Simulation summary

| Compound | Space group | System | Method | Remark | Result | experiment |
|---|---|---|---|---|---|---|
| (10-11) Po surface | R-3m, No. 166 | 13.1 Å thin film | hybrid DFT (HSE06) | - | computed band gap 0.00 eV | bulk Po (β, simple rhombohedral, R-3m): band gap 0 eV (metallic, no gap) |
| (100) BaAuAl<sub>2</sub>Ge surface | I4mm, No. 107 | 8.9 Å thin film | DFT (r2SCAN) | - | electron work function 3.49 eV | - |
| ordered W<sub>0.5</sub>Mo<sub>2.5</sub>Al | P-4m2, No. 115 | neutral Vac<sub>W</sub> defect, 32-atom simulation cell | hybrid DFT (HSE06) | - | density of states within about 0.4 eV of the Fermi energy 0.410 states/eV per atom | - |
| CaCu<sub>3</sub>Si<sub>2</sub>Ge<sub>2</sub>O<sub>12</sub> | C2/m, No. 12 | - | hybrid DFT (HSE06) | - | ΔH<sub>f</sub> -1.83 eV atom⁻¹ | - |
| (10-10) TiPdIn surface | P-62m, No. 189 | 11.0 Å thin film | DFT (PBEsol) | - | density of states within about 0.2 eV of the Fermi energy 0.924 states/eV per atom; DOS spin polarization near E<sub>F</sub> 6.86 %; maximum local spin moment 0.623 Bohr magnetons | - |
| NaLi<sub>3</sub>Au<sub>4</sub>Br<sub>8</sub> | R-3m, No. 166 | - | vdW-DF2 | doubtful: it includes the strain energy of another functional's geometry | energy relative to the composition-weighted average of LiAuBr<sub>2</sub> and NaAuBr<sub>2</sub> in their R-3m forms 2.938 meV atom⁻¹ | - |
| (11-20) Ga<sub>3</sub>AlPAs<sub>3</sub> surface | P3m1, No. 156 | 9.9 Å thin film | DFT-LDA | - | EA 4.17 eV | - |
| (010) Li<sub>5</sub>NBr<sub>2</sub> surface | Immm, No. 71 | 12.0 Å thin film | hybrid DFT (HSE06) | - | computed E<sub>g</sub>^dir 2.256 eV | - |